DFT results

compound  symmetry  system  functional  change in volume [%]
GeSc2Se2Te2  R3m  at 3 GPa  PBE+D3(BJ)  -8.550
AlAsGaSb  #160  at 3 GPa  PBE  -4.730
Al2CaHfO6  #155  at 3 GPa  PBEsol  -1.483
diantimony tritelluride  #166  at 3 GPa  PBE+D3(BJ)  -5.832
In8SSe6W  #156  at 1.5 GPa  r2SCAN+rVV10  -3.967
CuPb3Zr5  #193  at 2 GPa  PBE  -1.861
AsIW  #187  at 1 GPa  PBE+D3(BJ)  -1.202
rubidium silver bismuth chloride  #123  at 8 GPa  PBE  -20.51
Ba2O6TaZr  #123  at 2.5 GPa  PBEsol  -1.360
1T-stannic selenide  #164  at 6 GPa  PBE+D3(BJ)  -11.82
Li2TaSbO6  P4/m  at 6 GPa  PBE  -3.625
AlGaIn2O6  #187  at 8 GPa  LDA  -3.508
MoN6W5  #187  at 10 GPa  PBE  -2.558
B6N5P  #189  at 6 GPa  rev-vdW-DF2  -10.97
Cl4CsLa  #166  at 3 GPa  PBEsol  -9.325
ClCsIK  #123  at 2 GPa  PBEsol  -11.44